Computed values

At the r2SCAN level, Zr4Zn3In (P4/mmm) shows a mean atomic volume of 19 Å^3/atom.